- ruthenium at the Σ11 (113)[1-10] symmetric tilt boundary of body-centered cubic Mo, Mo substitutional site, 1.5 Å off the boundary plane, 1 solute/0.99 nm²: r2SCAN (remark: this method missed its lab check) E_seg relative to a substitutional site in bulk Mo (negative if bound) -0.81 eV
- Hf at the Mo/TaN coincidence phase boundary, (110) plane of Mo against the Ta-terminated (0001) plane of WC-type TaN, substitutional at the most loosely packed Mo site, 1.05 nm² per solute, 15:14 supercell matching, rotation 0.4°, in-plane strain in TaN of 1.4% and -0.7%: r2SCAN (remark: not checked against measurements; an idealized interface, with no sites tried inside the TaN) E_seg relative to a substitutional site in bulk Mo (negative if bound) 0.16 eV